* amorphous InGaZnO$_4$ with a low mass density of 5.53 g cm⁻³, Ga atom (with a share of the trapped electrons; neighbours O at 1.87, 1.91, 2.09 and 2.10 Å; nearest metal Zn at 2.50 Å; 1.81 Å from the defect) at an O vacancy (charge 0; the missing O was bonded to 1 Ga and 3 Zn; nearest metals Zn at 1.7 Å, Ga at 1.8 Å, Zn at 2.2 Å, Zn at 3.3 Å and Zn at 3.5 Å): DFT (r2SCAN) (remark: not checked against measurements; a learned potential made the glass; with the core hole its sign may differ) initial-state Ga 1s binding energy relative to the average for gallium in the defect-free film -0.03 eV, defect-induced initial-state shift in the Ga 1s binding energy of the same atom -0.19 eV